First-principles data

We ran PBE+D3(BJ) on SbVSe4 in P-6m2 (+1% biaxial strain in the (11-20) plane) and found that its density of electronic states g(E) within roughly 0.2 eV on either side of the Fermi level is 0.402 states/eV per atom, its spin polarization near EF is -18.61 %, its largest on-site spin moment is 0.960 Bohr magnetons, its total energy per atom referenced to zero strain is 0.976 meV per atom and its average of the two in-plane principal stresses (tension taken as positive) is 0.773 GPa.
When Hf3Nb3CN5 in P2/m is calculated with DFT-PBE, the average volume per atom is 11.5 Å^3/atom.
When TaHf2C3 in Immm is calculated with DFT-PBE, the formation energy from the elements is -0.93 eV/atom.
We ran DFT-r2SCAN on ordered NiGe0.5Si0.5 in Pmc21 (-1.5% uniaxial strain along [010]) and found that its density of electronic states g(E) within roughly 0.2 eV on either side of the Fermi level is 0.259 states/eV per atom, its total energy per atom referenced to zero strain is 1.226 meV per atom and its axial stress under uniaxial loading (tensile positive) is -1.916 GPa.
We ran PW91 on CaGaAl2As in P3m1 and found that its average volume per atom is 22.3 Å^3/atom.
When Hg-1223 (HgBa2Ca2Cu3O8) is calculated with PBE+D3 (remark: doubtful: the average over energy may be far from the value at the Fermi level itself, and can even change the other way), the density of electronic states g(E) within roughly 0.4 eV on either side of the Fermi level is 0.144 states/eV per atom.
We ran DFT-PBEsol on NiCo2SiGe in P3m1 and found that its unit cell dimension a is 3.778 angstrom, its c lattice constant is 4.834 angstrom, its ρ_calc is 7.705 g cm⁻³, its average distance from each atom to its closest neighbor is 2.320 angstrom, its min. Co–1NN distance is 2.188 angstrom and its longest Co–neighbour distance in the first coordination sphere is 2.503 angstrom.
We ran PBE+U on SrCaVO4 in I4mm and found that its density of electronic states g(E) within roughly 0.2 eV on either side of the Fermi level is 0.229 states/eV per atom, its spin polarization near EF is 100 % and its largest on-site spin moment is 1.060 Bohr magnetons.
When Sc3Co6Ga5 in Pmmn is calculated with DFT-PBE, the largest on-site spin moment is 0.570 Bohr magnetons.
We ran DFT (LDA) on Bi3SbS2Te4 in Cm (remark: doubtful: the gap is so narrow that the bands may be crossed or inverted) and found that its calculated direct gap Eg,dir is 0.016 eV.
When Bi4PO4I in C2/m (+0.75% biaxial strain in the (001) plane) is calculated with DFT-PBEsol, the average volume per atom is 19.4 Å^3/atom.
When Mg2HfGeO6 in R3 (+1.5% biaxial strain in the (0001) plane) is calculated with HSE06@PBE, the calculated band gap is 5.15 eV.
When WVS2Se2 in P-6m2 is calculated with PBE+D3(BJ), the net magnetization is 0.14 Bohr magnetons per atom.
We ran DFT-PBEsol on Ti4V3MoN4 in Pmm2 (-3% biaxial strain in the (010) plane) and found that its average volume per atom is 11.2 Å^3/atom.
We ran MACE-MPA-0 (machine-learned potential) on ScAl2GaO6 in R3 (remark: without LO-TO splitting) and found that its ω_max(Γ) is 674 cm⁻¹.
We ran EAM (force field) on Co3Pd2 in C2/m (remark: without LO-TO splitting) and found that its ω_max(Γ) is 244 cm⁻¹.